First-principles data

RPBE//rev-vdW-DF2 gives O adatom on Rh(111) precovered with 4.0 CHC per nm² (periodic surface cell of 1.01 square nanometres) (remark: the same calculation in rev-vdW-DF2 missed its lab check on clean surfaces; the surface itself rearranges) a formation energy relative to H<sub>2</sub>O(g) and H<sub>2</sub>(g) of 0.87 eV and an E<sub>ads</sub> − E<sub>ads</sub>(clean surface), positive if weaker of 0.26 eV. r²SCAN+rVV10//rev-vdW-DF2 predicts that HCO adsorbed on Mo(110) precovered with 2.3 (Cp) per nm² (1.75 nm² cell) (remark: the same calculation in rev-vdW-DF2 missed its lab check on clean surfaces) has a ΔE<sub>f</sub> (vs. CH<sub>4</sub>(g), H<sub>2</sub>O(g), H<sub>2</sub>(g)) of 0.29 eV. optB88-vdW//rev-vdW-DF2 predicts that Ta(HI)NI<sub>2</sub>_ad on N-term. ε-TaN(10-11) (remark: the same calculation in rev-vdW-DF2 missed its lab check; some starts fell apart, so it may be short-lived) has an E<sub>form</sub> using solid Ta and HI, NH<sub>3</sub> and H<sub>2</sub> gases as references of -6.40 eV. RPBE//rev-vdW-DF2 gives W((CH3)3CN)(N(CH3)2)2 adsorbed on W(110) (remark: the same calculation in rev-vdW-DF2 missed its lab check) an E<sub>form</sub> using solid W and CH<sub>4</sub>, NH<sub>3</sub> and H<sub>2</sub> gases as references of 7.55 eV. HSE06 predicts that the +2 charge state of the peroxide created when holes self-trap in amorphous 1:3:6 In-Ga-Zn oxide (within a few Å of an O site at the valence band maximum, originally coordinated to three Zn atoms at 1.87, 1.91 and 1.92 Å, Fermi level at the CBM, referenced to the defect-free film) (remark: a learned potential made the glass; not checked against measurements, and a related check on crystals missed; one site in one model) has an energy required to form the defect in charge state +2 of 4.24 eV. r²SCAN predicts that interstitial O in amorphous InGaZnO4 (cooled at 3 K/ps) (at a site where it rests at charge 0 as a peroxide ion, with O bonded to Zn at 2.08 Å, Ga at 2.20 Å, Zn at 2.21 Å, and O bonded to Ga at 1.93 Å, In at 2.20 Å, Fermi level at the conduction band minimum, against ½O2) (remark: a learned potential made the glass; not checked against measurements, and a related check on crystals missed; a single hole may be bound too weakly; one site in one model) has an energy required to form the defect in charge state -1 of -0.19 eV. r²SCAN gives N on O's site in amorphous In-Ga-Zn oxide (In:Ga:Zn = 1:1:4) (at an O site originally bonded to Zn at 1.91 Å, Zn at 1.95 Å, Zn at 1.96 Å, In at 2.18 Å, Fermi level at the conduction band minimum, against ½N2 and ½O2) (remark: a learned potential made the glass; not checked against measurements, and a related check on crystals missed; a single hole may be bound too weakly; one site in one model) an energy required to form the defect in charge state 0 of 4.75 eV. r²SCAN+rVV10//rev-vdW-DF2 predicts that SiC on Al/Rh-terminated RhAl(110) (remark: the same calculation in rev-vdW-DF2 missed its lab check) has a ΔE<sub>f</sub> (vs. CH<sub>4</sub>(g), SiH<sub>4</sub>(g), H<sub>2</sub>(g)) of 2.27 eV. HSE06 (relaxed in HSE06) predicts that one added water molecule (whole or as two hydroxyls) in amorphous Ga-Zn oxide (Ga:Zn = 1:5) (at a site beside a void where it rests at charge 0 as two hydroxyls, with O bonded to Zn at 2.01 Å, Zn at 2.05 Å, Zn at 2.09 Å, and O bonded to Ga at 1.94 Å, Zn at 2.07 Å, Zn at 2.12 Å, Fermi level at the conduction band minimum, against water vapour) (remark: a learned potential made the glass; not checked against measurements, and a related check on crystals missed; without dispersion; one site in one model; includes a lasting rearrangement of the glass) has an energy required to form the defect in charge state 0 of -1.07 eV. r²SCAN+rVV10//rev-vdW-DF2 predicts that AlHF adsorbed on Ir(111) (remark: the same calculation in rev-vdW-DF2 missed its lab check; a bond is so stretched that an adsorbate may be little more than its pieces) has a formation energy referenced to solid aluminum and HF gas of -4.30 eV. r²SCAN+rVV10//rev-vdW-DF2 predicts that c-[CH(SiH<sub>2</sub>)CHCHCHCH] adsorbed on CoSi<sub>2</sub>(111) with Si termination (remark: the same calculation in rev-vdW-DF2 missed its lab check) has a ΔE<sub>f</sub> (vs. SiH<sub>4</sub>(g), CH<sub>4</sub>(g), H<sub>2</sub>(g)) of 5.15 eV. HSE06 (relaxed in HSE06) gives an interstitial H<sub>2</sub> molecule in 3:1:1 amorphous In-Ga-Zn oxide (ratio In:Ga:Zn) (mean of sites neighboring voids, ε<sub>F</sub> at the CBM, chemical potential set by H<sub>2</sub> gas) (remark: a learned potential made the glass; not checked against measurements) an energy of formation at charge 0 with H<sub>2</sub> remaining intact of 0.21 eV.